HSE06 gives a Sc dopant on a Hf site in polar orthorhombic hafnium oxide (Pca2$_1$) (charge +1, spin 1, about C1 symmetry, nucleus: Hf with 7 O at 2.09 to 2.22 Å, 2.14 Å from the atom with the most spin) (remark: a lower, rearranged state exists; the electron may be partly the host's own) a ∫(ρ↑ − ρ↓) dV over the atom's Voronoi cell of -0.013 electrons, a net s-electron spin within the atom's projector augmented-wave sphere of -0.001 electrons, a spin-up minus spin-down p occupation in the atom's PAW sphere of -0.001 electrons and a d-projected spin magnetization within the atom's PAW sphere of -0.013 electrons.

r²SCAN+rVV10 predicts that the band of the bend of CH bonded to two C and Ru (mixed with the C-C stretch of CH bonded to two C and Ru; the highest in wavenumber of 4 such; 2 modes per cell) at the reacting site before the step O-H* + O-Ru(C5H5)* → (O)2Ru* + CpH (earlier: RuCp2 binds at O-H and loses Cp as CpH) on amorphous SiO$_2$ with 4.1 OH/nm² (computational cell 1.5 nm² in area) (remark: one small patch, and a learned potential made the glass) has an assigned motion's contribution to the vibrational band of 59 %.

r²SCAN+rVV10//rev-vdW-DF2 predicts that N$_2$O* → N$_2$* + O* on Ir(111) precovered with 9.7 O/nm² (slab area 1.03 × 10⁻¹⁴ cm² per cell) (remark: the same calculation in rev-vdW-DF2 missed its lab check on clean surfaces' barriers; the layer rearranges into a higher form than its reference, and a lower one may exist; the search may have missed a lower arrangement of the layer; it binds differently on the clean surface) has a ΔE$_a$,app (covered − clean), with gas-phase reference states of 1.05 eV.

PBEsol gives Ge,Ce-codoped polar orthorhombic Hf$_{0.5}$Zr$_{0.5}$O$_2$ (Pca2₁) with 6.25% Ge and 6.25% Ce on the cation sites (fully relaxed, one Hf$_{14}$Zr$_{14}$Ge$_2$Ce$_2$O$_{64}$ special quasirandom structure (SQS), single-domain, x_1 along the long axis and x_3 along P, with P referenced to fluorite) (remark: not checked against measurements; uncertain, as one strain is very soft) a piezo coefficient d33 of -3.0 pm/V, a piezo coefficient d31 of -4.3 pm/V, a piezo coefficient d32 of -2.6 pm/V, a piezo coefficient d15 of -5.0 pm/V and a piezo coefficient d24 of 14.2 pm/V.

r²SCAN+rVV10 predicts that Pt(MeCp)Me3 adsorbed on Si(111), with one CH3 on each top Si atom (not dissociated, surface concentration 0.87E14 cm-2) has a net atoms-in-molecules (Bader) charge on the adsorbate of 0.00 e and a change in vacuum level on adsorption of -0.06 eV.

PBE0-D3(BJ)//ωB97X-D3(BJ) predicts that the entrance-channel complex of the protolysis ZrCl$_4$(g) + (CH$_3$)$_3$CNH$_2$(g) → Zr((CH$_3$)$_3$CNH)Cl$_3$(g) + HCl(g) (spin multiplicity 1) (remark: not checked against measurements) has an enthalpy at 298 K with respect to the infinitely separated reactants of -95.3 kJ/mol.

PBEsol ΔSCF on r²SCAN+rVV10 geometries gives a surface Ga atom (bonded to 3 N, and to O of the adsorbate; 0.1 Å below the adsorbate-free surface's top heavy atom) beside intact adsorbed Mo(CO)6 on clean (10$\bar{1}$0) surface of GaN (1.01 nm⁻² coverage) (remark: its lab check passed, but had no case like this) an E$_B$(Ga 2p3/2) − E$_B$(substrate Ga 2p3/2) of 0.39 eV.

r²SCAN+rVV10 gives the etch step *RuCl + *Cl → RuCl2(g) (the Ru is an adatom, and takes Cl from the terrace) on Cl-covered RuAl(110) (4.0 Cl/nm² on the terrace) (periodic surface cell, 1.00 nm² in area) (remark: not checked against measurements; its electronic state is in doubt; r2SCAN+rVV10's magnetism here may be an artefact; the open-shell product is less sure) an E$_{rxn}$ to the isolated products of 4.76 eV and an E$_{des}$ (from the most stable adsorbed form found) of 4.48 eV.

HSE06 ΔSCF on r²SCAN geometries gives a Zr dopant on a La site complexed with a missing La atom in A-lanthanum oxide (charge -2, atom: Zr with 5 O at 2.00 to 2.17 Å, part of the defect) (remark: such values missed their lab check, which had only other elements) a Zr 3d core-level binding energy shift relative to substitutional Zr on the La site in charge state +1 of -0.60 eV.

HSE06 gives a near-interface V_N–O defect in the Al$_2$SiO$_5$/GaN(0001) stack (at a depth of 1.5 Å in GaN, measured from interface 1 between its Ga face (0001) and Al$_2$SiO$_5$) (remark: one site in one model; the defect moves or rebonds away from this site; includes a wider rearrangement of the stack; not checked against measurements) a binding energy relative to an isolated O atom (positive if bound) with the Fermi level at the valence band maximum of GaN of 2.49 eV and a BE w.r.t. free O atom (positive = bound, midgap E$_F$ in GaN) of 5.70 eV.

optB86b-vdW on r²SCAN geometries predicts that a Ta dopant on a Ru site in RuTi (Pm$\bar{3}$m) (remark: not checked against measurements) has a solution energy of Ta relative to bulk Ta and bulk Ru of 1.70 eV.

RPBE on r²SCAN geometries predicts that interstitial Na in MoC (P-6m2) (remark: not checked against measurements) has a solution energy of Na relative to bulk Na of 10.69 eV.

rev-vdW-DF2 predicts that Al(CH3)3 adsorbed on Al/Sc-terminated Al3Sc(111) precovered with 2.5 (MeCp) per nm² (slab area 2.03 × 10⁻¹⁴ cm² per cell) (remark: this method missed its lab check on clean surfaces; the surface itself rearranges; may include a further rebuilding of the surface; the clean surface's cell may differ in width; it binds differently on the clean surface) has an adsorption energy difference from the bare surface (positive if weaker) of 0.43 eV.

r2SCAN gives an O atom (bonded to 2 Ga and 1 Zn; 3.58 Å from the defect) at an O vacancy (charge 0; the missing O was bonded to 1 Ga and 3 Zn; nearest metals Zn at 1.6 Å, Zn at 1.6 Å, Zn at 1.9 Å, Ga at 2.2 Å and Ga at 3.2 Å) in gallium zinc oxide (amorphous, 1 Ga per 1 Zn) (remark: not checked against measurements; a learned potential made the glass; with the core hole its sign may differ) an O 1s binding energy shift without final-state effects, relative to the O average in the defect-free film of 0.14 eV and an initial-state O 1s core-level binding energy shift relative to the same atom in the defect-free structure of -0.10 eV.

one-shot HSE06 on r²SCAN+rVV10 orbitals and geometries gives free-standing Al$_2$O$_3$(010) (θ parent phase, C2/m, thickness of 12 cation layers) (indexed with a = 11.8 Å, b = 2.9 Å, c = 5.6 Å, no adsorbates) (remark: not checked against measurements; the k-mesh can miss a band edge) an ionisation energy I (mean of top and bottom faces) of 8.13 eV, an E$_{vac}$ − E$_{CBM}$ averaged over both faces of 3.35 eV and a computed energy gap (counting any surface states) of 4.8 eV.

r2SCAN gives W at the coincidence interface of Cu(111) with N-terminated WC-type TaN(0001) (most stable site, one solute atom per 0.66 nm², matched at 4:3 surface cells, rotated by 30°, TaN strained by -0.6% and -0.6%) (remark: an idealized interface, with no sites tried inside the TaN; the two sides sheared, so it depends on the coverage) a closest W-N separation at the solute atom of 1.95 Å, a closest W-Cu separation at the solute atom of 2.58 Å, a W solute charge from Bader analysis of 1.56 e, an on-site moment of the W solute by Hirshfeld population analysis of 0.00 μ_B and a Voronoi volume V$_V$ of solute W of 11.0 Å^3.

DD-RSH-CAM gives Mg on Al's site in GaAl3P4 (P-43m) (an ordered alloy) a nearest-neighbor Mg-P distance (charge state 0) of 2.45 Å and a Mg dopant offset from the lattice site at q = 0 of 0.03 Å.

PBEsol predicts that a single tungsten adatom on the (111) surface of platinum with quarter-monolayer sulfur coverage (remark: not checked against measurements; it has partly or wholly broken a bond of the surface; the added element's arrangement is assumed) has a ΔE$_{hop}$, easy direction of 0.826 eV.

rev-vdW-DF2 predicts that Al(N(CH$_3$)$_2$)3Br* ⟶ Al(N(CH$_3$)$_2$)3* + Br* over Al-terminated D023-ZrAl$_3$(110) (remark: this method puts whole depositions too far uphill) has a ΔE$_{rxn}$ (species adsorbed separately) of -0.53 eV.

PBEsol gives Cr solute at the (11$\bar{2}$1)[1$\bar{1}$00] symmetrical tilt grain boundary in hcp Ru (0.84 nm² per solute atom) (remark: the same calculation in r2SCAN missed its lab check) a segregation energy at the preferred site with respect to the substitutional position in bulk Ru (negative = exothermic) of -0.21 eV.

r²SCAN+rVV10 on rescaled r²SCAN geometries predicts that an interstitial P atom in molybdenum disilicide (I4/mmm) (P2 partial pressure of 1 bar, provided no compound precipitates) (remark: not checked against measurements) has a log₁₀ solubility of P (P/host atomic ratio) at 100 °C of -67.3, a log₁₀ solubility of P (P/host atomic ratio) at 400 °C of -39.3 and a log₁₀ solubility of P (P/host atomic ratio) at 800 °C of -26.3.

r2SCAN predicts that oxygen interstitial (O_i) in amorphous Ga-Zn oxide with Ga:Zn = 2:1 (at a site where it rests at charge 0 as a peroxide ion, with O bonded to Ga at 1.96 Å, Zn at 2.02 Å, and O bonded to Zn at 1.98 Å, Ga at 1.98 Å, Fermi level at the conduction band minimum, against ½O2) (remark: a learned potential made the glass; not checked against measurements, and a related check on crystals missed; one site in one model) has an E$_{form}$, charge state 0 of 0.91 eV.

r²SCAN ΔSCF on r²SCAN+rVV10 geometries predicts that a surface Ti atom (bonded to 8 Si, and to N of the adsorbate; 0.2 Å above the adsorbate-free surface's top heavy atom; one of 2 alike) beside intact adsorbed Hf(NEtMe)4 on clean C54-TiSi$_2$(001) (0.64 nm⁻² coverage) (remark: its lab check passed, but had no case like this; the thin slab distorts; the surface is metastable, as it has a lower form) has an E$_B$(Ti 2p3/2) − E$_B$(substrate Ti 2p3/2) of 0.86 eV, a Ti 2p3/2 initial-state shift vs. the substrate line of 1.19 eV and a final-state (screening) contribution to the Ti 2p3/2 binding energy shift from the substrate line of -0.33 eV.

PBEsol at r²SCAN's lattice gives a missing Si atom complexed with an interstitial F atom in 4H-silicon carbide (4H polytype, charge -3, Cs symmetry, local vibrational mode: the only one, mainly a stretch of C-F) (remark: may lie within the host's longitudinal optical band) a harm. freq. of 992 cm-1.